DFT results

LDA gives monoclinic (P21/c) Hf0.5Zr0.5O2 with Gd on 6.25% of the cation sites, Ce on 3.12% of the cation sites and compensating vacancies on 1.56% of the O sites (stress-free, one quasi-random Zr15Hf14Gd2CeO63 cell) a mean static k value at fixed strain of 18.7, a lowest eigenvalue of the clamped static dielectric tensor of 15.8, an intermediate principal low-frequency dielectric constant at constant strain, ionic plus electronic of 19.2 and a highest principal component of the static clamped-strain permittivity of 21.1.
r2SCAN+rVV10 predicts that wurtzite-type Al₀.₈₃Sc₀.₁₇N with gallium substituted on 33.3% of the cation sites (fully relaxed Al₂₄Ga₁₆Sc₈N₄₈ supercell, one special quasi-random structure) (remark: this method missed its lab check) has an ε∞ (E ⊥ c) of 4.97 and an ε_∞ parallel to c of 5.15.
r2SCAN + T-matrix and Boltzmann transport predicts that the point defect Be_In in InAs (1×10²⁰ cm⁻³ of defects in the -1 charge state, neglecting phonon-carrier scattering) (remark: this method missed its lab check on dopants that give free carriers; the host's gap nearly or wholly closes in this functional) has a mean rate of pure mass-difference scattering of phonons by defects at 0.5 THz of 0.050 ns⁻¹, a mean rate of pure mass-difference scattering of phonons by defects at 1 THz of 1.0 ns⁻¹, a mean rate of pure mass-difference scattering of phonons by defects at 1.5 THz of 8.8 ns⁻¹ and a mean rate of pure mass-difference scattering of phonons by defects at 2 THz of 47 ns⁻¹.
rev-vdW-DF2 gives the reaction CH3CH* → CH3C* + H* on Mo(111) (remark: not checked against measurements) a ΔE_rxn (species adsorbed separately) of -0.62 eV.
optB88-vdW//rev-vdW-DF2 gives Mo(NH₂)Cl₂_ads → MoCl₂_ads + NH₂_ads on Mo₂N(001) (β phase, Mo/N surface termination) (remark: the same calculation in rev-vdW-DF2 missed its lab check) an energy barrier for the surface reaction from the adsorbed initial state of 0.70 eV.
r2SCAN-D4/SMD//B3LYP-D4 predicts that the aqueous cleavage of the Si-O bond of SiF3-OH by water (3 further explicit waters, in pure water, associative path) (remark: this method missed its lab check; the change with temperature is unreliable) has a per-bond log10 TST rate (rate in s⁻¹) in water alone at T = 80 °C of 9.1 and a per-bond log10 TST rate (rate in s⁻¹) in water alone at T = 160 °C of 8.4.
HSE06 on r2SCAN+rVV10 geometries gives wurtzite-type GaN with yttrium substituted on 16.7% of the cation sites ((0001) film, equibiaxial strain -1%, one SQS realization, cell contents Ga₄₀Y₈N₄₈) (remark: this method missed its lab check) a calculated energy gap (counting any defect levels) of 3.26 eV.
r2SCAN+rVV10 gives C substitutional at the S site of freestanding single-layer 1T-HfS₂ (remark: the same atoms are lower as another defect; one charge is never the lowest in HSE06 (negative U); such values missed their lab check) an ε(0/−1) − E_v of 0.85 eV, an E_c − ε(0/−1) of 0.78 eV and a (0/-1) charge transition level relative to the vacuum level of -5.86 eV.
r2SCAN predicts that the 12 O atoms (those within 4 Å of the defect) at an O vacancy (charge 0; the missing O was bonded to 2 In and 1 Zn; nearest metals In at 1.8 Å, In at 1.8 Å, Zn at 2.9 Å, Zn at 3.4 Å and Ga at 3.6 Å) in amorphous-phase InGaZnO₄ (remark: not checked against measurements; a learned potential made the glass) has a site-averaged initial-state O 1s CLBE shift relative to the same sites without the defect of 0.05 eV.
r2SCAN+rVV10 predicts that tetragonal Hf₀.₅Zr₀.₅O₂:Gd,Nb (P42/nmc, 12.5% Gd and 12.5% Nb relative to all cations) (fully relaxed Hf₁₂Zr₁₂Gd₄Nb₄O₆₄ supercell, one special quasi-random structure) (remark: not checked against measurements) has a Hill-averaged bulk modulus of 198 GPa and a shear modulus G (VRH) of 59 GPa.
PBE0-D3(BJ) predicts that the gas-phase reaction W(OMe)5 → W(OMe)4 + OMe has a length of the W-O bond to the dissociating ligand before dissociation of 1.936 Å, a summed Wiberg-Mayer bond order to the departing ligand of 0.80, a relaxed stretching force constant of the bond being broken of 331 N/m, a Q_Bader(L), L = leaving ligand, reactant geometry of -0.59 e and an electronic bond dissociation energy without fragment relaxation of 469 kJ mol⁻¹.
HSE06 gives oxygen vacancy with incorporated sulfur near the interface between amorphous Al₂O₃ and the amorphous InGaZn₄O₇ beneath it (at a depth of 0.1 Å in amorphous Al₂O₃ from interface 1) (remark: one site in one model; this method missed its lab check) a Fermi contact coupling of 33S at the atom carrying the most spin, charge state +1 of 30.7 MHz.
HSE06+rVV10 on r2SCAN+rVV10 geometries gives one Na atom on free-standing monolayer 1T-PtSe2 with one Pt vacancy (where it lands from above, in a periodic sheet of 47 atoms) a HOMO energy referenced to vacuum at the atom-bearing face of -4.88 eV and a LUMO level, with the atom-side vacuum level as zero of -4.26 eV.
ωB97M-V/C-PCM//B3LYP-D4 gives Ge–H bond breaking by F⁻ attack on Ge(SiH₃)₃-H in water (cluster model for SiGe) (3 additional explicit water molecules, 1 M etchant, direct pathway without an adduct, not the lowest path found) (remark: this method missed its lab check; ωB97M-V's barriers for Ge and SiGe are far above those from measured etch rates) a largest free energy barrier at 25 °C measured from the reactants or any preceding minimum of 193.7 kJ mol⁻¹.
B2GP-PLYP-D3(BJ)//ωB97X-D3(BJ) gives the gas-phase dissociative electron attachment e⁻ + ZnF(NH2) → Zn(NH2) + F⁻ (remark: not checked against measurements) a thermodynamic threshold (T = 0 K) of 2.01 eV.
r2SCAN+rVV10 predicts that a Cl atom (bonded to Mo, and to Al of the surface) of intact adsorbed MoO2Cl2 on clean (10-10) surface of AlN (surface coverage 1.08 nm⁻²) (remark: partly dissociated, with a bond stretched by over 18%; at best metastable, as a reacted form is lower) has a bond distance R(Cl–Mo) of 2.80 Å, a d(Cl–Al_surf) of 2.18 Å and a vertical offset Δz from the highest non-H atom of the pre-adsorption surface of 2.2 Å.
HSE06 on r2SCAN geometries gives an In atom (bonded to 5 O; 3.99 Å from the defect) (the lower in coupling of 2 such) at an O vacancy (charge +2; the missing O was bonded to 2 In, 1 Ga and 1 Zn; nearest metals Ga at 2.1 Å, In at 2.3 Å, Zn at 2.5 Å, In at 2.7 Å and Ga at 3.6 Å) in non-crystalline In–Ga–Zn oxide with [In]:[Ga]:[Zn] = 1:3:2 (remark: such values missed their lab check, which had only other elements; a learned potential made the glass; includes a lasting rearrangement of the glass) an indium-115 quadrupolar coupling C_Q of -302 MHz.
LDA on r2SCAN+rVV10 geometries predicts that an isolated slab with 6 metal-atom layers built from bulk ferroelectric Pca21 ZrO₂ in the (001) orientation (polar axis c, with 1 × (3 O replaced by 2 N) on each face per 27 Å² cell, faces named by its polarization as cut) (remark: not checked against measurements) has a relative energy of the parent bulk polymorph, referenced to bulk monoclinic P21/c of 40.1 meV per cation.
r2SCAN + Landauer transport gives the C54 TiSi2(001) / about 5 Å of melt-quenched TiN / C54 TiSi2(001) junction (the lowest in energy of 3 small samples, listed from the bottom up, close-packed rows parallel, with a the shortest axis and c the longest) (remark: this method missed its lab check on sharp joins of pure metals; a learned potential made the glass; the film has reacted with the leads) an areal resistance of 4.21 fΩ m², an electron reflection coefficient R (mean) of 69.4 % and an area-normalized Landauer conductance of 0.1649 ×10¹⁵ S/m².
HSE06 on r2SCAN+rVV10 geometries gives BaSnO₃ crystallized in a perovskite lattice ((001) epilayer with -2% biaxial strain, sp. gr. I4/mcm) (remark: not checked against measurements) a calculated energy gap of 3.03 eV.
HSE06 on r2SCAN geometries gives the intrinsic stacking fault (ISF) on (111) in AlAs in F-43m (3% compressive strain normal to the plane, including the work done against the constant normal stress) (remark: not checked against measurements) a fault energy per unit area of 34.6 mJ/m².
r2SCAN ΔSCF on r2SCAN+rVV10 geometries predicts that a W atom (in F3W; bonded to 3 F, and to 2 Ru of the surface) of the adsorbed product of the step WF4* → WF3* + F* (earlier: WF6 dissociates at its bond to F, then the fragment gives F to the face) on clean Ru(0001) surface (surface coverage 0.99 nm⁻²) (remark: not checked against measurements; the product may have lower forms; less sure for a transition metal in a compound) has a tungsten 4f7/2 core-electron binding energy shift (ΔCEBE) from W bonded to 6 F in gaseous WF₆, after addition of the work function of the surface without adsorbate of -8.27 eV, a tungsten 4f7/2 chemical shift (initial-state part, relative to tungsten bonded to 6 F in WF₆ vapour, after adding the work function of the surface without adsorbates) of -3.96 eV and a core-hole screening part of ΔE_B(W 4f7/2) relative to W coordinated by 6 F in WF₆(g), with the adsorbate-free work function Φ added of -4.31 eV.
scalar-relativistic r2SCAN gives an isolated S⁰–Co⁰ atom pair (lowest-energy electronic solution found, head-on encounter, energy as E_CM) (remark: not checked against measurements) a minimum approach distance at an energy of 300 eV of 0.684 Å, a minimum approach distance at an energy of 1000 eV of 0.4702 Å and a minimum approach distance at an energy of 3000 eV of 0.3152 Å.
PBEsol (partly with r2SCAN force constants) + Boltzmann transport (3- and 4-phonon and isotope scattering) gives rutile SnO₂ (T = 300 K, BTE-RTA) a phonon mean free path at 10% cumulative thermal conductivity of 11 nm, a phonon mean free path at 50% cumulative thermal conductivity of 67 nm and a phonon mean free path at 90% cumulative thermal conductivity of 1100 nm.